Computed values

* bilayer of a-Al2O3 on top of a-InGaZnO4, O vacancy with added H (charge +3; 0.4 Å into the amorphous InGaZnO4 from the interface; nearest its centre are H at 0.0 Å, O at 1.0 Å and O at 2.3 Å) in a stack: PBEsol on HSE06 geometries (remark: atoms' shifts narrowly missed their lab check; one small model of the interface; includes a wider rearrangement of the stack; an unsure alignment; atoms move off their sites; the passivant doesn't stay bonded at the defect) initial-state O 1s binding-energy shift caused by the defect (one atom 1.0 Å from the defect's centre) 1.71 eV, initial-state O 1s binding-energy shift caused by the defect (one atom 2.3 Å from the defect's centre) 0.35 eV, initial-state O 1s binding-energy shift caused by the defect (one atom 2.4 Å from the defect's centre) 0.86 eV, initial-state O 1s binding-energy shift caused by the defect (one atom 2.5 Å from the defect's centre) 0.61 eV, initial-state Ga 2p binding-energy shift caused by the defect (one atom 2.5 Å from the defect's centre) 0.24 eV, initial-state In 3d binding-energy shift caused by the defect (one atom 2.5 Å from the defect's centre) 0.54 eV